DFT results

Within SevenNet-l3i5 (machine-learned potential), PtCoNiCuRu4 (I4mm, #107) is found to have a ΔEf of 0.20 eV atom⁻¹.